formula  symmetry  system  theory  distance between Hf and its closest neighboring atom at the core, charge 0 [angstrom]  q_Löwdin(Hf) at the dislocation core, defect charge q = 0 [e]  core-centre distance of the minimum-energy site, charge 0 [angstrom]  ΔV/V (Voronoi) of its most favorable site in the clean core (q = 0) [%]
Si  Fd-3m  Hf on Si's site at the 90° Shockley partial, Burgers vector 1/6⟨112⟩, line along ⟨110⟩, glide plane (111), core structure: glide set, with the double-period reconstruction, one defect per 15.4 Å of line  r2SCAN meta-GGA  2.51  0.53  1.5  0.8